## In2AsP in P-4m2
HSEsol+SOC results
computed direct band gap: 0.716 eV

## h-BN, -3% biaxial strain in the (0001) plane
r2SCAN+rVV10 results
electron effective mass m*: 0.54 m_e

## Ni3CuAl4 in R-3m, +1% biaxial strain in the (0001) plane
r²SCAN results
computed electronic band gap: 0.00 eV

## RuMoCN in P3m1
r²SCAN results
enthalpy of formation: 0.01 eV atom⁻¹